With RPBE + dilute-defect thermodynamics, we obtain for an added Al atom in PtAl in P213 (in a Pt site, the original Pt pushed off it) (remark: not checked against measurements; a host atom left its site as it relaxed; may not be converged with the cell's size) an effective formation energy at low temperature (stoichiometric crystal) of 4.31 eV.